| Compound | Functional | Remark | Energy change on dissociation at 0 K [eV] |
|---|---|---|---|
| the gas-phase dissociation NiCl2(SMe2)⁻ → NiCl(SMe2)⁻ + Cl | ωB97M-V//ωB97X-D3(BJ) | not checked against measurements; the double hybrid and the other functionals disagree | 4.93 |
| the gas-phase dissociation TiCl2(NH3)⁺ → TiCl(NH3) + Cl⁺ | ωB97M-V//ωB97X-D3(BJ) | not checked against measurements; a ground state's spin is unsure | 11.36 |
| the gas-phase dissociation SnHCl⁻ → SnCl⁻ + H | ωB97M-V//ωB97X-D3(BJ) | not checked against measurements | 2.61 |
| SnClI2⁺ + I dissociation pathway of isolated SnClI3⁺ | ωB97M-V//ωB97X-D3(BJ) | not checked against measurements | 0.82 |
| gas-phase elimination of an atomic hydrogen anion from SiHBr⁻ to leave SiBr | ωB97M-V//ωB97X-D3(BJ) | not checked against measurements | 3.55 |
| the gas-phase dissociation CrO2H2⁺ (rearranged) → CrO2H⁺ (rearranged) + H | ωB97M-V//ωB97X-D3(BJ) | not checked against measurements; unsure, as CCSD(T) disagrees; the double hybrid and the other functionals disagree | 1.40 |
| gas-phase dissociation InH2(tBu)⁺ → InH2⁺ + tBu | ωB97M-V//ωB97X-D3(BJ) | not checked against measurements | 1.34 |
| gas-phase elimination of an atomic chlorine anion from VCl3I⁻ to leave VCl2I | ωB97M-V//ωB97X-D3(BJ) | not checked against measurements; unsure, as CCSD(T) disagrees | 3.60 |